Computed values

GGA-PBEsol predicts that La3SeS2 [P-3m1] (on the lattice of Y3SeS2) has a c-axis resistivity scaling figure of merit (ρ_0λ) of 11.95 10⁻¹⁶ Ω m². r²SCAN predicts that Zr2Ru3Si [R-3m] has a c-axis resistivity scaling figure of merit (ρ_0λ) of 8.389 10⁻¹⁶ Ω m². r²SCAN gives VMo [P4/mmm] (SL with (m, n) = (3, 3)) a c-axis resistivity scaling figure of merit (ρ_0λ) of 10.85 10⁻¹⁶ Ω m². r²SCAN predicts that BaCdGaGe₂ [I4̄m2] has a c-axis resistivity scaling figure of merit (ρ_0λ) of 64.97 10⁻¹⁶ Ω m². r²SCAN predicts that V₂Pd₂C [R3̄m] has a c-axis resistivity scaling figure of merit (ρ_0λ) of 17.92 10⁻¹⁶ Ω m². r²SCAN gives Ca₂LaAlN [P4/mmm] a c-axis resistivity scaling figure of merit (ρ_0λ) of 14.19 10⁻¹⁶ Ω m². GGA-PBEsol gives AuCd₂Ga [R3m] a c-axis resistivity scaling figure of merit (ρ_0λ) of 10.85 10⁻¹⁶ Ω m². r²SCAN gives ReB2-type RuB₂ a c-axis resistivity scaling figure of merit (ρ_0λ) of 7.524 10⁻¹⁶ Ω m². r²SCAN gives WCoGe [P6₃mc] a c-axis resistivity scaling figure of merit (ρ_0λ) of 8.826 10⁻¹⁶ Ω m². r²SCAN gives ZrRu₂Si₂ [I4/mmm] (with the lattice vectors of ZrNi₂Si₂) a c-axis resistivity scaling figure of merit (ρ_0λ) of 6.613 10⁻¹⁶ Ω m². r²SCAN gives BaRh₂As [R3̄m] (remark: doubtful) a c-axis resistivity scaling figure of merit (ρ_0λ) of 49.77 10⁻¹⁶ Ω m². BEEF-vdW predicts that Nb₂Ru [I4/mmm] (remark: doubtful) has a c-axis resistivity scaling figure of merit (ρ_0λ) of 9.780 10⁻¹⁶ Ω m². GGA-PBEsol gives SrCu₂GeSi [I4mm] (with the lattice vectors of SrAg₂GeSi) a c-axis resistivity scaling figure of merit (ρ_0λ) of 10.96 10⁻¹⁶ Ω m². r²SCAN gives ordered ScGa₀.₅Al₁.₅ [R3̄m] a c-axis resistivity scaling figure of merit (ρ_0λ) of 14.11 10⁻¹⁶ Ω m². GGA-PBEsol predicts that Au₂SnIn [Fm3̄m] has a c-axis resistivity scaling figure of merit (ρ_0λ) of 7.292 10⁻¹⁶ Ω m². GGA-PBEsol gives PtIr₂Cu [P4/mmm] a c-axis resistivity scaling figure of merit (ρ_0λ) of 6.715 10⁻¹⁶ Ω m², a Poisson's ratio from the Hill-averaged bulk and shear moduli of 0.318, a longitudinal sound speed in the polycrystalline material of 4.817 km/s, a transverse elastic wave velocity in the polycrystal of 2.490 km/s and a Debye temperature (elastic) of 346.9 K.